DFT results

According to DFT-LDA, Hf<sub>3</sub>Zr<sub>3</sub>VBi<sub>2</sub> (P-62m) (remark: doubtful: it includes the strain energy of another functional's geometry) has a formation energy per atom of -0.3 eV atom⁻¹.
According to r²SCAN, Sr<sub>2</sub>YScAg<sub>4</sub>Zn<sub>4</sub> (C2/m) has a formation energy per atom of -0.3 eV atom⁻¹.
At the GGA-PBEsol level, Ga<sub>7</sub>NP<sub>3</sub>As<sub>3</sub> (R3m) shows a formation energy per atom of -0.3 eV atom⁻¹.
According to r²SCAN, KTlC<sub>2</sub>O<sub>6</sub> (R-3) has a formation energy per atom of -1.5 eV atom⁻¹.